Calculations on the (110) surface plane of Eu$_{2}$RuH$_{6}$ (europium ruthenium hydride) [Fm-3m] (d$_{slab}$ = 10.4 Å) with HSE06 yield a largest spin moment on one atom of 6.858 μB. Calculations on ZnFePO5 [P-1] with r2SCAN yield a largest spin moment on one atom of 3.944 μB.